First-principles data

1. C$_{2}$ScSn$_{2}$Ti$_{3}$ [P3m1, No. 156]: r2SCAN meta-GGA absorption of a small sphere in water (400 to 700 nm) 13 μm²/μm³, absorption of a small sphere in water (700 to 1350 nm) 5.8 μm²/μm³
2. HfNb2Mo3 [P4/mmm]: r2SCAN meta-GGA absorption of a small sphere in water (400 to 700 nm) 13 μm²/μm³, absorption of a small sphere in water (700 to 1350 nm) 3.7 μm²/μm³
3. Al$_{3}$Ir$_{2}$PdY$_{3}$ [P$\bar{6}$2m, No. 189]: r2SCAN meta-GGA absorption of a small sphere in water (400 to 700 nm) 14 μm²/μm³, absorption of a small sphere in water (700 to 1350 nm) 6.1 μm²/μm³
4. Mo2NiP3 [C2/m]: r2SCAN meta-GGA absorption of a small sphere in water (400 to 700 nm) 12 μm²/μm³, absorption of a small sphere in water (700 to 1350 nm) 4.5 μm²/μm³
5. AlMn$_{2}$V [Fm$\bar{3}$m, No. 225]: r2SCAN meta-GGA absorption of a small sphere in water (400 to 700 nm) 12 μm²/μm³, absorption of a small sphere in water (700 to 1350 nm) 5.6 μm²/μm³
6. Ge$_{2}$LaMgPd [I$\bar{4}$m2, No. 119]: r2SCAN meta-GGA absorption of a small sphere in water (400 to 700 nm) 15 μm²/μm³, absorption of a small sphere in water (700 to 1350 nm) 6.6 μm²/μm³
7. 4H-BaCrO$_{3}$: r²SCAN+U absorption of a small sphere in water (400 to 700 nm) 4.8 μm²/μm³, absorption of a small sphere in water (700 to 1350 nm) 9.0 μm²/μm³
8. Pd$_{4}$YZn$_{3}$ [R$\bar{3}$m, No. 166]: r2SCAN meta-GGA absorption of a small sphere in water (400 to 700 nm) 26 μm²/μm³, absorption of a small sphere in water (700 to 1350 nm) 4.0 μm²/μm³
9. GaMg$_{2}$Ni$_{2}$ [Immm, No. 71]: r2SCAN meta-GGA absorption of a small sphere in water (400 to 700 nm) 19 μm²/μm³, absorption of a small sphere in water (700 to 1350 nm) 6.7 μm²/μm³
10. Mg$_{5}$Sc [Cmmm, No. 65]: r2SCAN meta-GGA absorption of a small sphere in water (400 to 700 nm) 14 μm²/μm³, absorption of a small sphere in water (700 to 1350 nm) 4.4 μm²/μm³
11. BaAu3As [I4mm]: r2SCAN meta-GGA absorption of a small sphere in water (400 to 700 nm) 18 μm²/μm³, absorption of a small sphere in water (700 to 1350 nm) 5.6 μm²/μm³
12. Ag$_{3}$Al$_{5}$Y$_{2}$ [Ibam, No. 72]: r2SCAN meta-GGA absorption of a small sphere in water (400 to 700 nm) 16 μm²/μm³, absorption of a small sphere in water (700 to 1350 nm) 7.4 μm²/μm³
13. CFe$_{2}$RuSc [P4/mmm, No. 123]: r2SCAN meta-GGA absorption of a small sphere in water (400 to 700 nm) 12 μm²/μm³, absorption of a small sphere in water (700 to 1350 nm) 5.5 μm²/μm³
14. Ni6Zn5Sn [Cmmm]: r2SCAN meta-GGA absorption of a small sphere in water (400 to 700 nm) 23 μm²/μm³, absorption of a small sphere in water (700 to 1350 nm) 6.0 μm²/μm³
15. Ag$_{2}$Ca$_{3}$Pt [Cmmm, No. 65]: r2SCAN meta-GGA absorption of a small sphere in water (400 to 700 nm) 39 μm²/μm³, absorption of a small sphere in water (700 to 1350 nm) 6.6 μm²/μm³
16. Ba$_{2}$LaTe$_{3}$ [P$\bar{3}$m1, No. 164]: r²SCAN+rVV10 absorption of a small sphere in water (400 to 700 nm) 3.4 μm²/μm³, absorption of a small sphere in water (700 to 1350 nm) 16 μm²/μm³